{"compound": "HfZrO₄", "space_group": "P1̄", "system": "point defect Br_{O}, ordered alloy, Wyckoff position 2i with 1 Hf, 2 Zr and 1 O neighbors at an average distance of 2.20 Å, most favorable growth conditions for this defect, Δμ_Br = -1.94 eV, Δμ_O = -5.3 eV", "method": "r2SCAN with HSE06 band edges", "remark": "not checked against measurements", "defect formation energy at the valence band maximum (q = +3) [eV]": -2.40, "defect formation energy at the valence band maximum (q = +2) [eV]": -1.26}
{"compound": "Ge4Se3S", "space_group": "P-1", "system": "Ir on Ge's site, an ordered alloy, on the 2i site with 1 S + 2 Se neighbours at a mean 2.53 Å, in the growth that favours it most, with chemical potentials relative to the elements of -1.48 eV for Ir and 0 eV for Ge", "method": "r2SCAN+rVV10 with HSE06 band edges", "remark": "not checked against measurements", "defect formation energy at the valence band maximum (q = +1) [eV]": 1.94, "defect formation energy at the valence band maximum (q = 0) [eV]": 2.50, "defect formation energy at the valence band maximum (q = -1) [eV]": 3.23, "defect formation energy at the valence band maximum (q = -2) [eV]": 4.28, "defect formation energy at the valence band maximum (q = -3) [eV]": 5.43, "E_form (E_F at midgap) [eV]": 2.50}
{"compound": "Dy₂O₃", "space_group": "Ia3̄", "system": "point defect As_{O}, μ_i = μ_i(pure element) for every species", "method": "HSE06", "remark": "an unsure finite-size correction; the guest's 4f shell is frozen; not checked against measurements", "defect formation energy at the valence band maximum (q = +7) [eV]": -3.84}
{"compound": "AlSb", "space_group": "F4̄3m", "system": "point defect Auᵢ, dopant-favourable growth limit, μ_Au − μ_Au(elemental) = -0.42 eV", "method": "r2SCAN+rVV10 with HSE06 band edges", "remark": "a lower state may be missing; not checked against measurements", "defect formation energy at the valence band maximum (q = +1) [eV]": 1.02, "defect formation energy at the valence band maximum (q = -1) [eV]": 2.96}
{"compound": "α-TeO₂", "system": "point defect Bi_{Te}, under the most favourable growth conditions for the dopant, Δμ_Bi = -2 eV and Δμ_Te = -0.97 eV relative to the elemental phases", "method": "r2SCAN with HSE06 band edges", "remark": "not checked against measurements", "defect formation energy at the valence band maximum (q = +1) [eV]": 0.27, "defect formation energy at the valence band maximum (q = -1) [eV]": 2.36, "E_form (E_F at midgap) [eV]": 0.28}
{"compound": "Ga₇AlAs₈", "space_group": "F4̄3m", "system": "point defect Fe_{Al}, alloy with ordered site occupancies, growth conditions best suited to forming the defect, μ_Fe − μ_Fe(elemental) = -0.04 eV, μ_Al − μ_Al(elemental) = -1.07 eV", "method": "r2SCAN with HSE06 band edges", "remark": "not checked against measurements", "defect formation energy at the valence band maximum (q = 0) [eV]": 0.92, "defect formation energy at the valence band maximum (q = -1) [eV]": 1.64, "defect formation energy at the valence band maximum (q = -2) [eV]": 3.27, "E_form (E_F at midgap) [eV]": 0.90}
{"compound": "ZnTe", "space_group": "F-43m", "system": "Rh on Zn's site, in the growth that favours it most, with chemical potentials relative to the elements of -0.35 eV for Rh and -0.52 eV for Zn", "method": "r2SCAN+rVV10 with HSE06 band edges", "remark": "not checked against measurements", "defect formation energy at the valence band maximum (q = +2) [eV]": 1.46, "defect formation energy at the valence band maximum (q = +1) [eV]": 1.45, "defect formation energy at the valence band maximum (q = 0) [eV]": 1.81, "defect formation energy at the valence band maximum (q = -1) [eV]": 3.05, "defect formation energy at the valence band maximum (q = -2) [eV]": 5.29, "E_form (E_F at midgap) [eV]": 1.81}
{"compound": "Al₈SbAs₇", "space_group": "F4̄3m", "system": "point defect Wᵢ, alloy with ordered site occupancies, growth conditions best suited to forming the defect, μ_W − μ_W(elemental) = 0 eV", "method": "r2SCAN with HSE06 band edges", "remark": "a lower state may be missing; not checked against measurements", "defect formation energy at the valence band maximum (q = +2) [eV]": 2.77, "defect formation energy at the valence band maximum (q = +1) [eV]": 3.14, "defect formation energy at the valence band maximum (q = 0) [eV]": 4.20, "E_form (E_F at midgap) [eV]": 3.97}
{"compound": "MgZn7Se8", "space_group": "F-43m", "system": "B on Zn's site, an ordered alloy, on the 24g site with 4 Se neighbours at a mean 2.46 Å, in the growth that favours it most, with chemical potentials relative to the elements of -0.37 eV for B and -1.6 eV for Zn", "method": "r2SCAN with HSE06 band edges + a hydrogenic model with r2SCAN's band mass", "remark": "not checked against measurements", "defect formation energy at the valence band maximum (q = 0) [eV]": 2.62}
{"compound": "1T-HfS₂", "space_group": "P3̄m1", "system": "point defect Niᵢ, dopant-favourable growth limit, μ_Ni − μ_Ni(elemental) = 0 eV", "method": "r2SCAN+rVV10 with HSE06 band edges", "remark": "a lower state may be missing; not checked against measurements", "defect formation energy at the valence band maximum (q = +2) [eV]": -1.87, "defect formation energy at the valence band maximum (q = +1) [eV]": -0.80, "defect formation energy at the valence band maximum (q = 0) [eV]": -0.07, "E_form (E_F at midgap) [eV]": -0.07}
{"compound": "zinc-blende AlAs", "system": "point defect Pᵢ, dopant-favourable growth limit, μ_P − μ_P(elemental) = -0.24 eV", "method": "r2SCAN with HSE06 band edges", "remark": "a lower state may be missing; the guest may have taken a host atom's site; an unsure finite-size correction; not checked against measurements", "defect formation energy at the valence band maximum (q = +3) [eV]": 2.39}
{"compound": "rock-salt PbSe", "space_group": "Fm-3m", "system": "Mg on Pb's site, in the growth that favours it most, with chemical potentials relative to the elements of -1.61 eV for Mg and 0 eV for Pb", "method": "r2SCAN+rVV10 with HSE06 band edges", "remark": "not checked against measurements", "defect formation energy at the valence band maximum (q = 0) [eV]": 0.41, "E_form (E_F at midgap) [eV]": 0.41}